Relaxed structures from a DFT study of a free-standing (111) film of 2 cation layers cut from monoclinic (P21/c) HfO2; with 4 × (O replaced by 2 F) on each face per 49 Å² cell

They can include metastable forms, forms that only their symmetry keeps from distorting, and reference structures, such as a clean host or a free molecule. Many lattices were held, and may come from another functional. Learned potentials proposed many of the starting structures, and made any amorphous part.

A film (16 F, 8 Hf and 8 O atoms), relaxed in r2SCAN+rVV10:
32
Lattice="7.2621 0 0 -3.1046 6.6914 0 0 0 20.6" pbc="T T F"
F 4.519 1.045 7.01
F 3.961 4.476 7.189
F 2.04 2.569 7.331
F 6.849 0.412 7.844
F -0.372 2.85 7.932
F 1.386 5.16 7.913
F -1.136 6.29 8.127
Hf 1.093 1.43 8.65
Hf 4.93 0.416 8.766
Hf 3.214 3.943 8.851
F 3.306 1.762 9.063
Hf -0.328 4.557 9.138
O 5.104 3.985 9.537
O 1.271 3.276 9.649
O 3.018 5.688 9.836
O 0.449 6.232 10.068
O 5.821 1.526 10.236
O 1.158 0.882 10.71
O 3.273 3.126 11.064
O -0.307 4.23 11.26
Hf 6.454 0.014 11.623
Hf 5.188 3.11 11.564
Hf 1.427 3.053 11.696
F -2.33 5.352 11.791
Hf -0.412 6.443 11.9
F 4.505 0.807 12.214
F 1.956 5.004 12.197
F -0.369 2.055 12.45
F 2.129 1.529 12.925
F 4.755 3.29 13.407
F 3.632 6.536 13.5
F -0.276 5.608 13.59
